Simulation summary

| Formula | Space group | Case | Theory | Remark | Result |
|---|---|---|---|---|---|
| initially bare monoclinic HfO2(-111), after adding 10.7 HCl per nm² | - | one impact of a neutral 25 eV Ar atom, incident along the normal, on a line that passes 1.65 Å from Cl 1.4 Å below the top and 0.67 Å from H 4.0 Å below the top, slab at 0 K, at the moment of the greatest force on the projectile | r²SCAN molecular dynamics | the total energy wasn't well conserved; one trajectory, not a mean | instantaneous projectile kinetic energy 9.61 eV |
| amorphous indium zinc oxide with an atomic In:Zn ratio of 2:1 | - | In atom (bonded to 6 O at 2.07 to 2.31 Å), defect-free, quenched sample 5 | LAK on r²SCAN geometries | such values missed their lab check, which had only other elements; a learned potential made the glass | nuclear quadrupole interaction constant C_Q(¹¹⁵In) -155 MHz |
| alpha-cristobalite SiO<sub>2</sub> (101) surface carrying 4.9 × 10¹⁴ single silanols/cm² | - | band of the skeletal bend at CH bonded to two C and Hf (mixed with the bend of CH bonded to two C and Hf; skeletal bend at Hf bonded to 10 C, Cl and O; the higher in wavenumber of 2 such; 4 modes per cell) at the reacting site before the step O-Hf(C5H5)2Cl* + H2O → O-Hf(C5H5)2(OH)* + HCl (earlier: HfCp2Cl2 binds at O-H and loses Cl as HCl), 1.6 nm² cell | r²SCAN+rVV10 | - | assigned motion's contribution to the vibrational band 50 % |
| diamond cubic Si | Fd-3m | In on Si's site next to interstitial Ni, charge -1, atom: In with 4 Si at 2.53 Å and 1 Ni at 3.07 Å, part of the defect | r²SCAN ΔSCF | such values missed their lab check, which had only other elements; one k-point can split like atoms by about 0.3 eV | In 3d core-level binding energy shift relative to substitutional In on the Si site in charge state -1 0.07 eV; initial-state In 3d binding-energy shift with respect to the In_Si defect with charge -1 0.09 eV; final-state screening term in ΔE<sub>B</sub>(In 3d) relative to In_Si(q = -1) -0.02 eV |
| α-Al<sub>2</sub>O<sub>3</sub> | - | Y-O pair (Y<sub>Al</sub>–O<sub>i</sub>), charge -1, spin 1/2, about C1 symmetry, nucleus: O with 3 Al at 1.84 to 2.00 Å and 1 O at 1.86 Å, with the most spin | r²SCAN on HSE06 geometries | this charge is never the stable one; in a test radical the isotropic part was over 25% off the all-electron value | isotropic part of the ¹⁷O hyperfine tensor -90.2 MHz; uniaxial hyperfine constant b of the oxygen-17 nucleus (A∥ = a + 2b) -88.6 MHz |
| bare Ir(111) | - | ordered monolayer of the carboxylic acid C8H8O2 (R-COOH → RCOO* + ½ H2, R = benzyl), 4.49 molecules per nm², 2 per cell | rev-vdW-DF2 | this kind of calculation missed its lab check; such changes were mostly too negative | ΔWF upon coating -1.94 eV |
| Zn at the Σ7 (321) symmetric tilt boundary with a [-111] tilt axis in bcc molybdenum | - | substituting for Mo, 2.69 solute atoms per nm² | DFT-r2SCAN | - | closest Zn-Mo approach 2.52 angstrom; Q<sub>Bader</sub> of solute Zn -0.38 e; segregation-induced normal expansion of the grain boundary, relative to the undecorated boundary -0.11 angstrom |
| w-AlN | - | Ni atom occupying an Al lattice site (Ni<sub>Al</sub>), charge +1, spin 1, about C3v symmetry, nucleus: Al with 4 N at 1.87 to 1.94 Å, 3.13 Å from the atom with the most spin, mean of 3 alike | DFT-HSE06 | may be spin-contaminated | ²⁷Al quadrupolar coupling constant 5.51 MHz; quadrupolar asymmetry parameter η<sub>Q</sub> 0.73; N↑ − N↓ in the atom's Voronoi cell 0.004 electrons; s-projected spin magnetization within the atom's PAW sphere 0.002 electrons; p-orbital spin population in the atom's PAW sphere 0.002 electrons; N<sub>d</sub>↑ − N<sub>d</sub>↓ in the atom's PAW sphere -0.001 electrons |
| monoclinic ZrO2 | P21/c | S on O's site, charge +1, spin 1/2, on the O site with 3 Zr at a mean 2.09 Å, about C1 symmetry, nucleus: O with 3 Zr at 2.08 to 2.16 Å, 2.6 Å from the atom with the most spin | DD-PBE0 on HSE06 geometries | this charge is never the stable one | isotropic part of the ¹⁷O hyperfine tensor -5.72 MHz; uniaxial hyperfine constant b of the oxygen-17 nucleus (A∥ = a + 2b) -4.46 MHz; quadrupolar coupling constant χ of oxygen-17 -1.25 MHz; N↑ − N↓ in the atom's Voronoi cell 0.026 electrons |
| F/NH-terminated β-Si<sub>3</sub>N<sub>4</sub>(0001) (6.0 F/nm², 6.0 NH/nm²) | - | ligand transfer F* + SiHCl(CH3)2 → Cl* + SiHF(CH3)2, which hands Cl to a top Si atom (originally bonded to 3 N and 1 F), 1.50 nm² cell | r²SCAN+rVV10 | - | interatomic Cl-Si distance in the activated complex (bond made by the reaction) 2.37 angstrom; interatomic Si-F distance in the activated complex (bond made by the reaction) 1.75 angstrom; r(Si-Cl) at the TS, bond broken 2.74 angstrom; r(F-Si) at the TS, bond broken 1.89 angstrom; lower bound on ν‡, the imaginary frequency at the saddle point 67 cm⁻¹ |
| β-Ga<sub>2</sub>O<sub>3</sub> | - | Mg-Zn pair (Mg<sub>Ga</sub>–Zn<sub>Ga</sub>), in its lowest form at each charge | DFT-r2SCAN | the spin is unsure; not checked against measurements | Ω<sub>rel</sub> at q = 0 7.0 Å3 |
| Rh(CH<sub>2</sub>CHCH<sub>2</sub>)<sub>3</sub> on the (100) surface of rhodium | - | - | rev-vdW-DF2 | this method missed its lab check; a bond is so stretched that an adsorbate may be little more than its pieces | adsorption energy ΔE<sub>ads</sub> (exothermic negative) -4.21 eV; reaction energy of formation from solid rhodium, gaseous CH<sub>4</sub> and gaseous H<sub>2</sub> 6.22 eV |
| InGaZnO<sub>4</sub> quenched into the amorphous state at 3 K ps⁻¹ | - | O atom (bonded to 1 In and 3 Zn at 1.85 to 2.13 Å), defect-free, quenched sample 6 | r²SCAN with semicore states | such values missed their lab check; a learned potential made the glass; the sign means little, as η is near 1 | ¹⁷O C_Q 2.64 MHz |
| bare Ge(100), with buckled dimers (p(2×2)) | - | C atom (in C4H10Ga; bonded to 3 H and C; one of 2 alike) of reacted GaEt3 (split into C4H10Ga (on Ge) and C2H5 (on Ge)), coverage 0.78 per nm² | r²SCAN on r²SCAN+rVV10 geometries | other products may be lower | Bader charge on C in the ground state 0.09 e; Bader atomic charge q(C) in the core-hole final state, hole charge counted -1.08 e; increase in the adsorbate's Bader electron population with the core hole (an overestimate of the charge transfer) 0.25; spread of initial-state C 1s binding-energy shifts over like sites (maximum minus minimum) 0.06 eV |
| reaction intermediate for cleavage of the Sn–O bond in Sn(OH)<sub>2</sub>F-OSn(OH)<sub>3</sub> (SnO<sub>2</sub> cluster model) by H<sub>3</sub>PO<sub>4</sub> in aqueous solution | - | 3 further explicit waters, etchant at 1 mol/L, a path on which the metal first binds the new group; at this point: with the bond whole and a new group other than water on the metal | B3LYP-D4/C-PCM | - | internuclear distance of the scissile Sn–O bond to the leaving group 2.122 angstrom |
| amorphous phase of In-Ga-Zn-O with 5:1:6 cation stoichiometry | - | O atom (bonded to 4 Zn at 1.89 to 2.04 Å), defect-free, quenched sample 7 | r²SCAN with semicore states | such values missed their lab check; a learned potential made the glass | ¹⁷O C_Q 1.70 MHz |